DFT results

| Compound | Space group | Functional | Result |
|---|---|---|---|
| CrNa2Se6Ti2 | P-1 | r²SCAN | nearest-neighbour Cr–Se distance 2.55 Å; nearest-neighbour Ti–Se distance 2.55 Å; nearest-neighbour Na–Se distance 2.94 Å |
| InLa2Y2 | R-3m | r²SCAN | nearest-neighbour Y–In distance 3.23 Å; nearest-neighbour La–In distance 3.46 Å |